Simulation summary

Ga3GeSe3 (No. 160) / r2SCAN+rVV10 / maximum local moment m_max 0.21 Bohr magnetons / net magnetization 0.00 T / ferromagnetic stabilization energy relative to the lowest competing magnetic order -48 meV per magnetic atom
Ru3Ga (No. 194) / r²SCAN / maximum local moment m_max 0.77 Bohr magnetons / net magnetization 0.49 T / unsigned degree of spin polarisation at E_F 29 % / ferromagnetic stabilization energy relative to the lowest competing magnetic order 11 meV per magnetic atom